F_i in amorphous InGaZnO$_{4}$ generated with a cooling rate of 270 K/ps (charge -1, as a fluoride ion, with F bonded to Zn at 1.99 Å, In at 2.09 Å, Zn at 2.36 Å) was studied in r2SCAN (remark: a learned potential made the glass), where its largest harmonic vibrational wavenumber with only the defect atoms free to move equals 483 cm⁻¹ and its Bader charge on that F atom equals -0.80 e.